First-principles data

* niobium oxide dibromide [C2]: r²SCAN and r²SCAN+rVV10 (remark: signs depend on the cell's orientation) electrooptic constant r<sub>22</sub> -40.0 pm/V, electrooptic constant r<sub>12</sub> -3.94 pm/V, electrooptic constant r<sub>32</sub> -2.73 pm/V, electrooptic constant r<sub>43</sub> -2.32 pm/V, electrooptic constant r<sub>52</sub> -0.59 pm/V, electrooptic constant r<sub>41</sub> 0.46 pm/V